Cu2CoSn3S8 in R-3m by r²SCAN -> magnetic moment per atom 0.07 μB/atom
EuLuPd2 in P4/mmm by r²SCAN -> magnetic moment per atom 1.79 μB/atom
CaFeB4 in Pbam by r²SCAN -> magnetic moment per atom 0.00 μB/atom
ScMgTi in P4/nmm by r²SCAN -> magnetic moment per atom 0.00 μB/atom
Fe2O(CO3)2 in C2/c by r2SCAN+U+rVV10 -> magnetic moment per atom 0.00 μB/atom
Rb2BrF6 in C2/m by r²SCAN -> magnetic moment per atom 0.00 μB/atom
FeCoRh2 in I-4m2 by r²SCAN -> magnetic moment per atom 1.71 μB/atom
Sr3Th3PuN8 in R-3m by r²SCAN -> magnetic moment per atom 0.00 μB/atom
Y4MgS2 in Cmcm by r2SCAN+rVV10 -> magnetic moment per atom 0.07 μB/atom
Cs2PaNpS4 in P2/m by r2SCAN+rVV10 -> magnetic moment per atom 0.00 μB/atom
Sr2CaNpN4 in Fmm2 by r²SCAN -> magnetic moment per atom 0.00 μB/atom
Co5CuGa4 in P4/mmm by r²SCAN -> magnetic moment per atom 0.00 μB/atom
Cs2ReI2Br4 in I4/mmm by r2SCAN+rVV10 -> magnetic moment per atom 0.00 μB/atom
MnCo6In5 in Cmmm by r²SCAN -> magnetic moment per atom 0.00 μB/atom
VPd2 in Immm by r²SCAN -> magnetic moment per atom 0.00 μB/atom
V6AlGe in Pm-3 by r²SCAN -> magnetic moment per atom 0.30 μB/atom
UCu4Al8 in I4/mmm by r²SCAN -> magnetic moment per atom 0.00 μB/atom
ScHfTi in P-6m2 by r²SCAN -> magnetic moment per atom 0.19 μB/atom
LiSr2RhO6 in Fm-3m by r²SCAN -> magnetic moment per atom 0.40 μB/atom
KZnTiSe3 in P21/m by r2SCAN+rVV10 -> magnetic moment per atom 0.17 μB/atom
ScCoPtIn in F-43m by r²SCAN -> magnetic moment per atom 0.00 μB/atom
AcFePuO6 in P312 by r2SCAN+U -> magnetic moment per atom 0.00 μB/atom
olivine-type Mn2SnSe4 by r2SCAN+rVV10 -> magnetic moment per atom 0.00 μB/atom
Ba3ZnFe2O9 in P-3m1 by r2SCAN+U -> magnetic moment per atom 0.44 μB/atom
CoAsO2Cl in P21/m by r2SCAN+U -> magnetic moment per atom 0.00 μB/atom
Ti4Nb4Sn3 in I4/mmm by r²SCAN -> magnetic moment per atom 0.00 μB/atom
Cu2MnV3(PO4)6 in P1 by r2SCAN+U -> magnetic moment per atom 0.17 μB/atom
Yb2MnSe4 in Fd-3m by r2SCAN+rVV10 -> magnetic moment per atom 0.55 μB/atom
NaBaCrF6 in P312 by r2SCAN+U -> magnetic moment per atom 0.33 μB/atom
Sc8FeGa2 in C2/m by r²SCAN -> magnetic moment per atom 0.27 μB/atom
Co13Pt3 in P-6m2 by r²SCAN -> magnetic moment per atom 1.60 μB/atom
CdCo(AsO4)(OH) in Pnma by r2SCAN+U -> magnetic moment per atom 0.00 μB/atom